DFT results

nickel (Ni) (P6₃/mmc); HSE06; theoretical VBM–CBM gap: 0.00 eV [experimental value: Ni (Fm-3m): band gap 0 eV (a metal, no gap)]
LiAg2CuBr4 (Pmn21); r2SCAN+rVV10; nearest-neighbour Cu–Br distance: 2.43 angstrom; nearest-neighbour Li–Br distance: 2.49 angstrom; nearest-neighbour Ag–Br distance: 2.66 angstrom
Au3 Ca1 Ga3 (P2₁/m); r2SCAN; unscreened Drude plasma energy: 4.22 eV; smallest eigenvalue of the unscreened plasma frequency tensor: 3.22 eV; lowest plasmon excitation energy: 12.36 eV; −Re(ε)/Im(ε) at a wavelength of 633 nm: 0.93; solar absorptance of an opaque sample: 28 %; visible light transmittance of a 10 nm film: 26 %
In1 Ru3 Zr2 (P4/mmm); r2SCAN; interband ε2 at 3 eV: 23; interband ε2 at 5 eV: 13
Fe1 In1 Nb2 (P4/mmm); r2SCAN; unscreened Drude plasma energy: 3.68 eV; lowest plasmon excitation energy: 15.54 eV; solar absorptance of an opaque sample: 41 %; visible light transmittance of a 10 nm film: 18 %; average interband dielectric loss factor ε″ over the 800–2500 nm band: 42
O6 Pb2 Te1 Zn1 (C2/m); r2SCAN; average volume of lead atoms by Bader partitioning: 19.2 Å³; average volume of zinc atoms by Bader partitioning: 8.5 Å³; average volume of tellurium atoms by Bader partitioning: 8.3 Å³; average volume of oxygen atoms by Bader partitioning: 12.3 Å³
YRuAl3 (Pm-3m); r2SCAN; average volume of yttrium atoms by Bader partitioning: 15.0 Å³; average volume of ruthenium atoms by Bader partitioning: 32.5 Å³; average volume of aluminum atoms by Bader partitioning: 13.4 Å³
LaIr3Si2 (P6/mmm); r2SCAN; N(EF): 0.31 per eV per atom
Y4O (C2/c); r2SCAN+rVV10; density: 4.28 g/cm³
C10H11N3O2 (P-1); r2SCAN+SOC; SOC-induced valence-band spin splitting: 0.00 meV; valence-band spin-splitting coefficient α: 0.00 eV Å; conduction-band spin splitting: 0.00 meV; conduction-band spin-splitting coefficient α: 0.00 eV Å
Ga1 Mg2 Pd5 Si2 (P4/mbm); r2SCAN; mean atoms-in-molecules (AIM) charge on Mg: 1.64 e; mean atoms-in-molecules (AIM) charge on Pd: -0.92 e; mean atoms-in-molecules (AIM) charge on Ga: 0.42 e; mean atoms-in-molecules (AIM) charge on Si: 0.46 e
Sc8MgC4 (C2/m); r2SCAN; E_form: -0.51 eV/atom
Po2 Rb1 Ti1 (C2/c); r2SCAN+rVV10; magnetic moment per atom: 0.00 μ_B/atom
O24 P6 Ta3 W1 (R3); r2SCAN+U shifted to the HSE06 gap; theoretical absorption onset energy minus bandgap: 0.06 eV; optical absorption edge at 10 μm⁻¹ (direct transitions only): 4.34 eV; α_direct at λ = 589 nm: 0.073 per μm; ideal solar cell efficiency for a 0.5 μm thick absorber with direct absorption only: 19.7 %
Sr2Ni3Si2 (Pmma); r2SCAN; modulus of elasticity in shear: 38.0 GPa; elastic modulus (E): 97.8 GPa; Poisson coefficient: 0.29; density: 5.09 g/cm³; hydrostatic bulk modulus: 75.6 GPa; A^U: 1.3
Bi1 Ca3 Sb1 (Pmmn); r2SCAN; r2SCAN gap without SOC: 0.87 eV
Mg3 Rh1 Y3 Zn2 (P6̄2m); r2SCAN; R(450 nm): 45 %; R(550 nm): 60 %; R(633 nm): 63 %; R(650 nm): 63 %
Cl6 Cs2 Rb1 Tl3 (C2/m); r2SCAN+rVV10; per-atom electron population of the occupied Tl(6p) states: 0.7; per-atom electron population of the occupied Cl(3p) states: 5.6; barycentre of the filled part of the Cl 3p band referenced to the valence band edge Ev: -1.40 eV
Br1 F1 In1 (C2/m); r2SCAN+rVV10; density-of-states mass md* for holes: 2.5 m₀; valence band effective density of states Nv at room temperature: 1e+20 cm⁻³; valence-band separation Ev1 − Ev2: 0.99 eV
CoNi14In (Amm2); r2SCAN; nearest-neighbour spacing d(Ni–Ni): 2.43 angstrom; nearest-neighbour Co–Ni distance: 2.48 angstrom; nearest-neighbour Ni–In distance: 2.50 angstrom
Ba3 Hf1 P3 (P2₁/c); r2SCAN+rVV10; per-atom electron population of the occupied Ba(5p) states: 6.0; barium 5p band centre (filled states only, Fermi level at zero): -14.31 eV; per-atom electron population of the occupied Hf(5d) states: 3.1; per-atom electron population of the occupied P(3p) states: 4.5; phosphorus 3p band centre (filled states only, Fermi level at zero): -2.68 eV
RbAgB2Cl8 (R-3); r2SCAN+rVV10; volume: 22.9 Å³/atom
Nb2 Se3 (P2₁/m); r2SCAN; modulus of elasticity in shear: 44.2 GPa; elastic modulus (E): 110 GPa; Poisson coefficient: 0.24; density: 6.80 g/cm³; hydrostatic bulk modulus: 67.9 GPa; A^U: 0.54 [experimental value: density 7.012 g/cm³ (Mo2S3 type, X-ray density, X-ray diffraction)]
Br8 Cs1 Mn1 Pb2 (P1̄); r2SCAN+U+rVV10; main component Vzz of the EFG tensor at Cs: -2.90 ×10²¹ V/m²; EFG asymmetry parameter η at the Cs site: 0.68; size of the Cs NMR quadrupolar coupling CQ: 0.241 MHz; highest Cs NQR frequency: 0.049 MHz; main component Vzz of the EFG tensor at Pb: 11.9 ×10²¹ V/m²; EFG asymmetry parameter η at the Pb site: 0.87
O8 Sn1 Zr3 (I4̄2m); r2SCAN; me* (∥ ab): 1.4 m₀; effective electron mass in the c direction: 1.1 m₀
Au2 Pt7 Y3 (R3̄m); r2SCAN; elastic stiffness constant C11: 270 GPa; elastic stiffness constant C12: 141 GPa; elastic stiffness constant C13: 115 GPa; elastic stiffness constant C33: 295 GPa; elastic stiffness constant C44: 36.3 GPa; elastic stiffness constant C14: 12.5 GPa
MnFePt6 (P4/mmm); r2SCAN; d ln M/d ln V: 0.43; hydrostatic bulk modulus: 238 GPa
Cr1 O6 Pa1 Pd1 (P3̄1c); r2SCAN; energy above the convex hull: 189 meV atom⁻¹; cohesive energy per atom: 5.63 eV/atom; density: 7.74 g/cm³; formation energy with SOC: -2.198 eV/atom
K4Ag3F10 (I4/mmm); r2SCAN; mean atoms-in-molecules (AIM) charge on K: 0.91 e; mean atoms-in-molecules (AIM) charge on Ag: 1.21 e; mean atoms-in-molecules (AIM) charge on F: -0.73 e
B1 Mn4 Y1 (P6/mmm); r2SCAN; average volume of yttrium atoms by Bader partitioning: 15.5 Å³; average volume of manganese atoms by Bader partitioning: 15.2 Å³; average volume of boron atoms by Bader partitioning: 11.4 Å³
As1 Bi2 Y3 (I4/mmm); r2SCAN+rVV10; volume: 28.9 Å³/atom
La4 Sn3 Y1 (I4/mcm); r2SCAN; magnetic moment per atom: 0.21 μ_B/atom